Computed values

Compound & System & Method & Remark & Coadsorption energy E$_{coads}$ of both reactant molecules (negative = bound) [eV] & Relative energy of the separated products (separated reactants = 0) [eV] & net energy change from separated reactants to separated products at the best site located [eV] & Reaction energy before product desorption (relative to isolated reactants) [eV] \\
\hline
amorphous SiO2 with 1.4 free OH per nm² & etch step (*O)2SiF2 + HF(g) + H2O(g) → (*O)SiF3 + *OH + H2O(g) (HF breaking the Si-O back bond, with H2O as the proton's relay; once the site has reacted with 1 HF), at the Si that starts bonded to F at 1.58, F at 1.58, O at 1.59 and O at 1.60 Å, whose 1.60 Å bond breaks, 1.45 nm² cell & rev-vdW-DF2//r2SCAN+rVV10 & not checked against measurements; one patch of a glass that a learned potential made; one site of one small amorphous model; the surface is metastable, as it has a lower form & -1.13 & -0.32 & -0.57 & -1.38 \\